DFT results

[DFT-PBEsol] trigonal BaSrZn2Sn2 (space group P-3m1, #164), neutral missing Sn atom, 24-atom cell, from the pure elements: formation enthalpy = 2.3 eV
[DFT-r2SCAN] Cu2Ge (space group P4/nmm), neutral Ge interstitial, 24-atom cell, Cu-rich (remark: doubtful: the cell, or its vacuum, may be too small for this result): formation enthalpy = 1.1 eV
[DFT-PBEsol] tetragonal LaRh4Ge2 (space group P4_2/mnm, #136), neutral missing La atom, 28-atom cell, from the pure elements: formation enthalpy = 4.0 eV
[DFT-r2SCAN] monoclinic PbCdOCl2 (space group P2_1/c, #14), neutral Cd-on-Pb antisite, 40-atom cell, from the pure elements: formation enthalpy = 1.2 eV
[vdW-DF2] tetragonal Mg3Sc4Al (space group P4/mmm, #123), neutral Sc-on-Al antisite, 32-atom cell, from the pure elements: formation enthalpy = 1.4 eV
[DFT-PBEsol] Ca4Pd2N (space group I4/mmm), neutral N vacancy, 35-atom cell, from the pure elements: formation enthalpy = 1.5 eV
[DFT-HSE06] tetragonal Ca2RhIn8 (space group P4/mmm, #123), neutral missing Ca atom, 33-atom cell, from the pure elements (remark: doubtful: it includes the strain energy of another functional's geometry): formation enthalpy = 1.8 eV
[DFT-PBEsol] rhombohedral Y2CuSe (space group R-3m, #166), neutral Cu-on-Y antisite, 28-atom cell, from the pure elements: formation enthalpy = 2.2 eV